| compound | space group | case | functional | E_f [eV] |
|---|---|---|---|---|
| ZnPt2Sc | I4/mmm | neutral point defect V_Sc, 32-atom supercell, referenced to the pure elements | r2SCAN | 3.58 |